## Be in P6_3/mmc, (0001) plane strained biaxially by +1.6%
r2SCAN+rVV10 results
lowest optical phonon at the zone centre (negative if imaginary): 470.3 cm⁻¹

## ordered In0.5Ga0.5P0.5As0.5 in R3m, (0001) plane strained biaxially by +0.5%
GGA-PBEsol results
lowest optical phonon at the zone centre (negative if imaginary): 52.89 cm⁻¹

## Cr1 In2 O6 in P-31m, -3% strain applied along the [0001] axis
GGA-PBEsol results
lowest optical phonon at the zone centre (negative if imaginary): -152.6 cm⁻¹

## Ge5 Pb1 Si4 in Imm2
SevenNet-0 (machine-learned potential) results
lowest optical phonon at the zone centre (negative if imaginary): 28.58 cm⁻¹

## Co1 Rh1 in Cmcm
GGA-PBEsol results
remark: not the ground state
lowest optical phonon at the zone centre (negative if imaginary): 138.8 cm⁻¹

## HgZnS2 in R3m
DFT-LDA results
lowest optical phonon at the zone centre (negative if imaginary): 37.22 cm⁻¹

## CuPt-ordered In2PAs in R3m
MACE-MPA-0 (machine-learned potential) results
lowest optical phonon at the zone centre (negative if imaginary): 52.54 cm⁻¹

## Ti1 W1 in Pm-3m, (001) plane strained biaxially by -0.5%
EAM (force field) results
lowest optical phonon at the zone centre (negative if imaginary): 252.3 cm⁻¹

## Al1 Ru1 in P-6m2
PET-OMat-S (machine-learned potential) results
lowest optical phonon at the zone centre (negative if imaginary): 221.6 cm⁻¹

## C2 Co1 N2 S2, isolated sheet, uniaxial strain of +1.5% in the sheet plane, transverse to the shortest primitive vector
GGA-PBE results
lowest optical phonon at the zone centre (negative if imaginary): -59.92 cm⁻¹

## O3 Sc2 in R3m
SevenNet-0 (machine-learned potential) results
lowest optical phonon at the zone centre (negative if imaginary): 132.1 cm⁻¹

## chalcopyrite MgSiAs2 in I-42d
GGA-PBE results
lowest optical phonon at the zone centre (negative if imaginary): 76.25 cm⁻¹

## AuCu3-type YIn3
GGA-PBEsol results
lowest optical phonon at the zone centre (negative if imaginary): 95.20 cm⁻¹

## H6 Li1 Na1 Si1 in F-43m
GGA-PBE results
remark: doubtful
lowest optical phonon at the zone centre (negative if imaginary): -67.07 cm⁻¹

## MnFe2CoNi8 in C2/m
MEAM (force field) results
lowest optical phonon at the zone centre (negative if imaginary): 131.8 cm⁻¹

## wurtzite ZnO in P63mc, -0.5% uniaxial strain along [11-20]
PET-MAD-S 1.6 (machine-learned potential) results
lowest optical phonon at the zone centre (negative if imaginary): 91.37 cm⁻¹

## ordered W0.5Mo0.5 in Cmmm, (100) plane strained biaxially by +1%
PET-OMat-S (machine-learned potential) results
lowest optical phonon at the zone centre (negative if imaginary): 135.4 cm⁻¹

## trigonal Se in P3221
DFT-LDA results
lowest optical phonon at the zone centre (negative if imaginary): 136.9 cm⁻¹

## WMoS2Se2 in P3m1, +3% biaxial strain in the (0001) plane
PBE+D3(BJ) results
lowest optical phonon at the zone centre (negative if imaginary): 27.86 cm⁻¹

## Ba2 Cl1 P1 in R-3m, under uniaxial strain of +4.5% in the [1-100] direction, other dimensions fixed
DFT-LDA results
lowest optical phonon at the zone centre (negative if imaginary): 69.63 cm⁻¹

## MoWO5 in Amm2
SevenNet-0 (machine-learned potential) results
lowest optical phonon at the zone centre (negative if imaginary): 65.84 cm⁻¹

## CrMnB8 in C2/m
MACE-MPA-0 (machine-learned potential) results
lowest optical phonon at the zone centre (negative if imaginary): 195.6 cm⁻¹

## orthorhombic tridymite (SiO2) in C222_1
r²SCAN results
lowest optical phonon at the zone centre (negative if imaginary): 51.06 cm⁻¹
mean electronic relative permittivity: 2.153
long-wavelength refractive index (mean over directions): 1.467
lab value: SiO2 (amorphous): electronic permittivity = 2.13; SiO2 (cristobalite): refractive index = 1.487 (at 589 nm)

## Au1 Cu1 In1 Zr2 in Cmmm
MACE-MPA-0 (machine-learned potential) results
lowest optical phonon at the zone centre (negative if imaginary): 58.56 cm⁻¹